{"compound": "amorphous InGaZnO4 (cooled at 3 K/ps)", "system": "O atom (neighbours Ga at 1.93 Å (which has 5 O), Ga at 1.99 Å (5 O), In at 2.26 Å (6 O), In at 2.27 Å (6 O); 1.67 Å from the defect) at an O vacancy (charge +2; the missing O was bonded to 3 Ga; nearest metals Ga at 1.6 Å, Ga at 2.1 Å, Ga at 2.7 Å, Ga at 2.7 Å and In at 3.2 Å)", "method": "r²SCAN", "remark": "such values missed their lab check; a learned potential made the glass; includes a lasting rearrangement of the glass", "¹⁷O quadrupole coupling C_Q (eQV_zz/h) [MHz]": 3.08, "EFG asymmetry parameter η": 0.54}